Simulation summary

formula  space group  theory  calculated smallest direct gap [eV]
Si2H7NS  Cc  B1WC  4.049